First-principles data

crystal; system; theory; remark; result
α-cristobalite SiO2(101) with 4.9 single silanols per nm²; "O atom (in C4H10GaO3; bonded to 2 O) of the adsorbed product of the step O-GaEt2* + O3 → O-GaEt(OOOEt)* (earlier: GaEt3 binds at O-H and loses Et as C2H6), coverage 0.61 per nm²"; r²SCAN ΔSCF on r²SCAN+rVV10 geometries; "its lab check passed, but had no case like this; the product may have lower forms; less sure, as electrons probably drifted into a level that the hole pulls down"; "core-level O 1s binding energy (from the vacuum level of the adsorbate-free surface, calibrated to one measured line) 539.90 eV; core-level O 1s binding-energy shift (relative to the substrate's own line) 1.93 eV; final-state (screening) part of the O 1s shift (relative to the substrate's own line) -0.48 eV"
AlN(101̄0) with coadsorbed NH₂ and H, one on each first-layer Al and N atom, respectively; intact adsorbed ZrCl4, coverage 1.08 per nm²; r²SCAN on r²SCAN+rVV10 geometries; -; shift of the vacuum level by the adsorbate (relative to the adsorbate-free surface) 2.16 eV